PBEsol run on CsSrCl3 (Cmcm) finished: transverse speed of sound in a polycrystal = 1.559 km/s, elastic Debye temperature = 161.6 K
PBE+D3(BJ) run on trigonal In3GaSe3S (P3m1, trigonal), neutral In antisite on the Se site (site 3 of 3), 32-atom cell, from the pure elements (remark: doubtful) finished: formation energy = 2.56 eV